DFT results

- Mn-Fe-Co-Ni compound MnFe₂CoNi₂ (P2/m), (001) slab, 6.1 Å thick film: PBE (remark: doubtful) spin polarization P close to the Fermi level -28.13 %
- zinc indium gallium telluride (ZnInGaTe₄) (I4̄): PBEsol elastic stiffness constant C33 45.97 GPa, elastic stiffness constant C44 22.47 GPa, highest phonon frequency at q = 0 for the cell used in the calculation 207.9 cm^-1, mixing enthalpy with respect to I4̄ ZnIn₂Te₄ and I4̄ ZnGa₂Te₄ 1.405 meV atom⁻¹, νH 0.260, polycrystalline P-wave velocity 3.148 km/s
- metallic lithium, (110)-oriented film, approximately 10 Å thick: PBEsol work function Φ 3.32 eV
- rutile-type ruthenium oxide, neutral O self-interstitial, O-rich environment, 24 atoms per supercell: SevenNet-0 (machine-learned potential) formation enthalpy 1.80 eV
- Ni-Au-Sn compound NiAuSn₂ (P3̄m1), (112̄0) slab, 10.4 Å thick film: RPBE work function Φ 4.36 eV
- ordered Cd₀.₅Zn₀.₅O (P3m1): MACE-MPA-0+D3(BJ) (machine-learned potential) formation energy per atom -1.32 eV atom⁻¹
- niobium molybdenum sulfide (NbMo₃S₈) (Imm2): PBE+D3(BJ) (remark: doubtful) DOS within ~0.4 eV of EF 0.241 states/eV per atom
- dibismuth tritelluride, neutral Bi on the Te site (6-fold site) in a sheet, 35-site supercell: HSE06 electron affinity (EA) 5.29 eV
- LaYCl6 (P-6): GW (G₀W₀@PBE) (remark: doubtful) theoretical bandgap energy 8.29 eV
- ordered W₀.₅Mo₀.₅Se₂, P substitutional on Se (next to 2 Mo and 1 W) in a sheet, 1 out of 24: PET-OMat-S (machine-learned potential) substitution energy 0.84 eV
- GeAsSe (Pnna), two-dimensional crystal, 1-layer: PET-OMat-S+D3(BJ) (machine-learned potential) cleaving energy 0.32 J/m^2
- zinc blende tantalum(IV) carbide (110), 10.2 Å thick film: PBEsol surface energy 2.48 J/m^2 [experiment: TaC (phase not stated): mean surface energy 1.29 J/m² (1373 K)]
- Al₂BN₃, two-dimensional crystal: PBE (remark: doubtful: the cell and its end members may not have kept one structure) mixing enthalpy ΔH_mix with respect to BN and AlN in the same 2D structure 105.8 meV atom⁻¹
- Th-Al-Pt compound ThAlPt₂ (Cmcm): r2SCAN DOS within ~0.4 eV of EF 0.566 states/eV per atom, highest phonon frequency at q = 0 for the cell used in the calculation 308.1 cm^-1
- magnesium cobalt silicide (MgCo₆Si₆) (P6/mmm): r2SCAN formation energy per atom -0.35 eV atom⁻¹
- zirconium platinum silicide (ZrPt₃Si₄) (Pm): r2SCAN DOS within ~0.4 eV of EF 0.420 states/eV per atom